When an O vacancy near the interface of amorphous SiO2 on β-Ga2O3(-201) (3.0 Å into the β-Ga2O3 from interface 2, at a site bonded to 4 Ga) is calculated with TASK (remark: one site in one model; a metastable level in HSE06; includes a wider rearrangement of the stack; not converged with the cell's size; the same calculation in HSE06 missed its lab check), the transition level above valence band of β-Ga2O3 (+2/+1) is 4.18 eV.